Q: What does DFT (r2SCAN) give for the yttrium carbonate(102) surface (space group Amm2, No. 38)?
A: The surface energy is 0.53 J/m².

Q: What does DFT (r2SCAN) give for the Ta$_{11}$Ru$_{6}$Hg$_{2}$(010) surface (space group Cmmm, No. 65)?
A: The surface energy is 0.46 J/m².